With HSE06, we obtain for AlAsSSe3 (space group P1) (-0.8% uniaxial strain along [010]) a longest center-to-vertex distance in the As coordination polyhedron of 2.333 angstrom and an average strain perpendicular to the loading direction of 0.150 %.

Calculations on Y6As2SbBi3 (space group No. 12) (-4.5% uniaxial strain along [100]) with r²SCAN yield a longest center-to-vertex distance in the As coordination polyhedron of 2.994 angstrom and an average strain perpendicular to the loading direction of 0.853 %.

Calculations on MoAs2 (space group C2/m) (+3.6% biaxial strain in the (001) plane) with r²SCAN yield a longest center-to-vertex distance in the As coordination polyhedron of 3.039 angstrom and a relative change in the (001) interplanar spacing of -2.196 %.

Calculations on In3GaAs4 (space group No. 38) with GGA-PBEsol yield a longest center-to-vertex distance in the As coordination polyhedron of 2.692 angstrom.

With GGA-PBEsol, we obtain for Al2PAs (space group No. 31) (-1.2% uniaxial strain along [010]) a longest center-to-vertex distance in the As coordination polyhedron of 2.466 angstrom and an average strain perpendicular to the loading direction of 0.312 %.